DFT results

DFT-HSE06 run on Ta_Hf defect in a free-standing 1T-HfS2 monolayer (remark: such sites, shapes and spins missed their lab check) finished: total magnetic moment (spin only) in charge state -1 = 2 μB, nearest-neighbor distance of the Ta atom (to S) in the -1 charge state = 2.51 angstrom, Bader charge on Ta (q = -1) = 1.94 e, total magnetic moment (spin only) in charge state -2 = 3 μB, nearest-neighbor distance of the Ta atom (to S) in the -2 charge state = 2.54 angstrom, Bader charge on Ta (q = -2) = 1.83 e
DFT-r2SCAN run on zinc-blende BP, silicon interstitial (Si_{i}), in the q = +2 charge state finished: diagonal element of the isotropic on-site force-constant matrix of Si = 16.0 eV/Å²
B3LYP-D4/C-PCM with 12 explicit outer waters run on [Cu(NO3)(OH)(H2O)3] dissolved in water, square pyramidal, doublet, ligand bound by 1 O; ligand, in any protonation state: nitrate finished: Cu–O(ligand) distance (mean) = 2.039 angstrom, ⟨r(Cu–O_OH)⟩ = 1.926 angstrom, average Cu–OH₂ bond length = 2.145 angstrom, number of hydrogen bonds donated to outer-sphere water molecules = 7, hydrogen-bond number N_HB (donor: outer waters, acceptor: solute) = 6
B2GP-PLYP-D3(BJ)//ωB97X-D3(BJ) run on formation of the OH⁺ fragment ion via e⁻ + Pd(OH) → Pd + OH⁺ + 2e⁻ in the gas phase (remark: not checked against measurements) finished: thermodynamic threshold energy at 0 K = 15.13 eV
transition-state theory on r2SCAN+rVV10 run on hydroxylated monoclinic ZrO2 (-111) surface with a bridging OH density of 4.5 nm⁻², reaction [C4H8O]H* + Hf(NMe2)4 → [C4H8O]Hf(NMe2)3* + HNMe2 (Hf(NMe2)4 = tetrakis(dimethylamido)hafnium) at a full inhibitor layer of butanal (bound by butanal + H* → C4H9O*; 3.0 per nm²), 1.33 nm² supercell, gas pressure 10 Pa (remark: not checked against measurements; from a constrained structure, not a true saddle; the top may be a constrained point on the way into the layer; with estimated vibrations) finished: log10(r_net / s⁻¹) per site at 150 °C, competing reactions neglected = -7.6, log10(r_net / s⁻¹) per site at 250 °C, competing reactions neglected = -7.6, log10(r_net / s⁻¹) per site at 350 °C, competing reactions neglected = -7.6
ωB97X-D3(BJ) run on gaseous ReHCl4 finished: electric dipole magnitude = 0.05 D
RPBE//rev-vdW-DF2 run on reaction C2H2* + O* → CHC* + OH* on the Ir(111) surface (remark: not checked against measurements) finished: reaction energy with each species adsorbed separately = 0.81 eV
DFT-r2SCAN run on amorphous In-Ga-Zn oxide (In:Ga:Zn = 2:3:1), O atom (bonded to 1 In and 2 Ga; 3.66 Å from the defect) at interstitial H (charge +1; as a hydroxyl; nearest metals Ga at 2.4 Å, In at 2.6 Å, In at 2.9 Å, Zn at 3.0 Å and Ga at 3.1 Å) (remark: not checked against measurements; a learned potential made the glass; includes a lasting rearrangement of the glass; without the cell's charged background, about 0.2 eV higher per unit of positive charge; with the core hole its sign may differ) finished: initial-state ΔBE(O 1s) vs. the O mean in the defect-free film = 0.70 eV, initial-state O 1s core-level binding energy shift relative to the same atom in the defect-free structure = 0.13 eV
CCSD(T)//ωB97X-D3(BJ) run on gas-phase dissociation SiMe(NEt2) → Si(NEt2) + CH3 (remark: not checked against measurements) finished: dissociation energy at 0 K = 3.07 eV
PBE0-D3(BJ)//ωB97X-D3(BJ) run on gas-phase dissociative ionization e⁻ + Co(MeCp)H → Co(MeCp) + H⁺ + 2 e⁻ (remark: not checked against measurements) finished: thermodynamic threshold energy at 0 K = 16.64 eV
LAK on r2SCAN geometries run on a-InGaZnO (In:Ga:Zn = 3:1:2), In atom (bonded to 6 O; 3.94 Å from the defect) at an O vacancy (charge +2; the missing O was bonded to 1 In and 2 Zn; nearest metals Zn at 2.2 Å, In at 2.6 Å, Zn at 2.9 Å, Zn at 3.2 Å and In at 3.2 Å) (remark: such values missed their lab check, which had only other elements; a learned potential made the glass) finished: ¹¹⁵In NMR quadrupolar coupling parameter C_Q = 113 MHz
r2SCAN-D4//PBE0-D3(BJ) run on the gas-phase reaction Ga(OMe) → Ga + OMe (remark: not checked against measurements) finished: BDE at 298 K = 382.0 kJ/mol
HSE06 ΔSCF on r2SCAN+rVV10 geometries run on SiO2(101) (α-cristobalite, single SiOH: 4.9 nm⁻²), C atom (in C8H13HfO; bonded to 3 H and O) of the adsorbed product of the step O-H* + Hf(MeCp)2Me(OMe) → O-Hf(MeCp)Me(OMe)* + MeCpH, 0.61 nm⁻² coverage (remark: its lab check passed, but had no case like this; the product may have lower forms) finished: BE(C 1s) relative to E_vac of the surface prior to adsorption (single-line experimental calibration) = 291.93 eV
DFT-HSE06 run on 4H-SiC, vacancy-vacancy pair (V_{C}–V_{C}), 4H polytype, charge +1, spin 1/2, on the hexagonal site of C and the quasi-cubic site of C, about Cs symmetry, nucleus: Si with 2 C at 2.02 to 2.03 Å and 3 Si at 2.38 to 2.64 Å, 2.62 Å from the atom with the most spin finished: Voronoi atomic spin population ρ = 0.098 electrons, s-projected spin magnetization within the atom's PAW sphere = -0.011 electrons, p-orbital spin population in the atom's PAW sphere = 0.001 electrons, d contribution to the site's PAW-sphere spin magnetisation = 0.029 electrons
r2SCAN+rVV10 run on slab model of the orthorhombic Pca21 HfO2 (101) surface (free-standing, 8 cation layers), c as the polar axis, 1 O removed from each side per 36 Å² cell, 2 F added for every O removed (remark: not checked against measurements; it may have no barrier to the lower form; only metastable) finished: avg. cation Bader charge, cation layer no. 1 from positive polar face = 2.65 e, avg. cation Bader charge, cation layer no. 2 from positive polar face = 2.65 e, avg. cation Bader charge, cation layer no. 3 from positive polar face = 2.66 e, avg. cation Bader charge, cation layer no. 4 from positive polar face = 2.66 e, avg. cation Bader charge, cation layer no. 5 from positive polar face = 2.66 e, avg. cation Bader charge, cation layer no. 6 from positive polar face = 2.67 e
DFT-r2SCAN run on underdense amorphous InGaZnO4 of density 5.53 g/cm³, O atom (bonded to 1 In, 1 Ga and 1 Zn; 2.57 Å from the defect) at an O vacancy holding two H (charge 0; as two H on metals; the missing O was bonded to 3 In and 1 Ga; nearest metals Ga at 1.9 Å, In at 2.3 Å, In at 2.4 Å, In at 2.8 Å and In at 3.6 Å) (remark: such values missed their lab check; a learned potential made the glass; includes a lasting rearrangement of the glass) finished: oxygen-17 quadrupolar coupling C_Q = 4.88 MHz, η_Q = 0.26